Ni2Si [Pnma], S trapped at a vacancy of Ni, the lowest of the inequivalent Ni sites, S next to 8 Ni, one Si atom moved from its own site to a site of Ni by r²SCAN (remark: not checked against measurements; the small cell strains the interstitial, raising its energy; includes the vacancy's move to another kind of site) → ZPE-uncorrected E_bind(S_i–vacancy) with attraction taken as positive 2.40 eV, interstitial S–vacancy binding energy including zero-point energy (positive = attractive) 2.41 eV